DD-RSH-CAM predicts that O on N's site in Si2CN4 (space group Aea2) (on the 8b site with 1 C neighbours at a mean 1.21 Å) has a shortest O–C separation, defect charge +1 of 1.19 Å, a distance of the O atom from the lattice site, charge +1 of 0.05 Å, a shortest O–C separation, defect charge 0 of 1.31 Å, a distance of the O atom from the lattice site, charge 0 of 0.12 Å, a shortest O–C separation, defect charge -1 of 1.36 Å and a distance of the O atom from the lattice site, charge -1 of 0.36 Å.

HSE gives interstitial O (O_i) in 4H-carborundum (space group #186) a shortest O–C separation, defect charge 0 of 1.41 Å and a shortest O–Si separation, defect charge -2 of 1.77 Å.